a learned potential, quasi-harmonic to first order, on a structure that the potential relaxed and DFT didn't predicts that Ni2Mn3O8 (C2/m) has a mean linear thermal expansivity at room temperature calculated with a machine-learned force field (MLFF) of 6.7 ×10⁻⁶ K⁻¹, an average coefficient of linear thermal expansion between 300 and 1000 K from a machine-learned interatomic potential of 8.4 ×10⁻⁶ K⁻¹, a Grüneisen γ (300 K, ML potential) of 0.92 and an αV KT (300 K, ML potential) of 2.76 MPa/K.

a learned potential, quasi-harmonic to first order, on a structure that the potential relaxed and DFT didn't predicts that triclinic sodium orthogermanate (P-1, no. 2) has a mean linear thermal expansivity at room temperature calculated with a machine-learned force field (MLFF) of 16.7 ×10⁻⁶ K⁻¹, an average coefficient of linear thermal expansion between 300 and 1000 K from a machine-learned interatomic potential of 18.6 ×10⁻⁶ K⁻¹, a Grüneisen γ (300 K, ML potential) of 1.16 and an αV KT (300 K, ML potential) of 2.89 MPa/K.

a learned potential, quasi-harmonic to first order, on a structure that the potential relaxed and DFT didn't gives V3Cr2B6 (Cmmm) a mean linear thermal expansivity at room temperature calculated with a machine-learned force field (MLFF) of 5.6 ×10⁻⁶ K⁻¹, an average coefficient of linear thermal expansion between 300 and 1000 K from a machine-learned interatomic potential of 7.3 ×10⁻⁶ K⁻¹, a Grüneisen γ (300 K, ML potential) of 1.45, an αV KT (300 K, ML potential) of 4.60 MPa/K, a linear thermal expansion coefficient along the a axis at room temperature from a machine-learning potential of 4.6 ×10⁻⁶ K⁻¹ and a linear thermal expansivity parallel to b at room temperature (machine-learned force field) of 4.2 ×10⁻⁶ K⁻¹.

a learned potential, quasi-harmonic to first order, on a structure that the potential relaxed and DFT didn't gives monoclinic Ga2LaMg3 (C2/m, no. 12) a mean linear thermal expansivity at room temperature calculated with a machine-learned force field (MLFF) of 15.1 ×10⁻⁶ K⁻¹, an average coefficient of linear thermal expansion between 300 and 1000 K from a machine-learned interatomic potential of 15.7 ×10⁻⁶ K⁻¹, a Grüneisen γ (300 K, ML potential) of 1.41 and an αV KT (300 K, ML potential) of 2.41 MPa/K.

a learned potential, quasi-harmonic to first order, on a structure that the potential relaxed and DFT didn't predicts that Cu2AlBS4 (I-4) has a mean linear thermal expansivity at room temperature calculated with a machine-learned force field (MLFF) of 8.2 ×10⁻⁶ K⁻¹, an average coefficient of linear thermal expansion between 300 and 1000 K from a machine-learned interatomic potential of 9.5 ×10⁻⁶ K⁻¹, a Grüneisen γ (300 K, ML potential) of 1.19, an αV KT (300 K, ML potential) of 2.48 MPa/K, a linear thermal expansion coefficient along the a axis at room temperature from a machine-learning potential of 12.8 ×10⁻⁶ K⁻¹ and a linear thermal expansivity parallel to b at room temperature (machine-learned force field) of 12.8 ×10⁻⁶ K⁻¹.

a learned potential, quasi-harmonic to first order, on a structure that the potential relaxed and DFT didn't predicts that trigonal Al2LaSi2 (P-3m1, no. 164) has a mean linear thermal expansivity at room temperature calculated with a machine-learned force field (MLFF) of 9.4 ×10⁻⁶ K⁻¹, an average coefficient of linear thermal expansion between 300 and 1000 K from a machine-learned interatomic potential of 10.3 ×10⁻⁶ K⁻¹, a Grüneisen γ (300 K, ML potential) of 1.32, an αV KT (300 K, ML potential) of 2.26 MPa/K, a linear thermal expansion coefficient along the a axis at room temperature from a machine-learning potential of 9.9 ×10⁻⁶ K⁻¹ and a linear thermal expansivity parallel to b at room temperature (machine-learned force field) of 9.9 ×10⁻⁶ K⁻¹.

a learned potential, quasi-harmonic to first order, on a structure that the potential relaxed and DFT didn't gives tetragonal Cu3S4Si (I-42m, no. 121) a mean linear thermal expansivity at room temperature calculated with a machine-learned force field (MLFF) of 8.4 ×10⁻⁶ K⁻¹, an average coefficient of linear thermal expansion between 300 and 1000 K from a machine-learned interatomic potential of 9.4 ×10⁻⁶ K⁻¹, a Grüneisen γ (300 K, ML potential) of 1.06, an αV KT (300 K, ML potential) of 2.21 MPa/K, a linear thermal expansion coefficient along the a axis at room temperature from a machine-learning potential of 8.5 ×10⁻⁶ K⁻¹ and a linear thermal expansivity parallel to b at room temperature (machine-learned force field) of 8.5 ×10⁻⁶ K⁻¹.

a learned potential, quasi-harmonic to first order, on a structure that the potential relaxed and DFT didn't predicts that rhombohedral C2Nb2Ti (R-3m, no. 166) has a mean linear thermal expansivity at room temperature calculated with a machine-learned force field (MLFF) of 4.78 ×10⁻⁶ K⁻¹, an average coefficient of linear thermal expansion between 300 and 1000 K from a machine-learned interatomic potential of 5.8 ×10⁻⁶ K⁻¹, a Grüneisen γ (300 K, ML potential) of 1.36, an αV KT (300 K, ML potential) of 3.36 MPa/K, a linear thermal expansion coefficient along the a axis at room temperature from a machine-learning potential of 4.5 ×10⁻⁶ K⁻¹ and a linear thermal expansivity parallel to b at room temperature (machine-learned force field) of 4.5 ×10⁻⁶ K⁻¹.